DFT results

- InGa4Al (space group C2/m): r2SCAN meta-GGA electrons per atom (filled shells, Ga 4p) 2.0, band centre from the Fermi level (filled shells, Ga 4p) -3.85 eV, electrons per atom (filled shells, Al 3p) 1.7, band centre from the Fermi level (filled shells, Al 3p) -4.22 eV
- Ag3CuY2 (space group P4mm): r2SCAN meta-GGA electrons per atom (filled shells, Y 4d) 2.3, band centre from the Fermi level (filled shells, Y 4d) -2.19 eV, electrons per atom (filled shells, Cu 3d) 9.7, band centre from the Fermi level (filled shells, Cu 3d) -2.94 eV, electrons per atom (filled shells, Ag 4d) 9.7, band centre from the Fermi level (filled shells, Ag 4d) -5.26 eV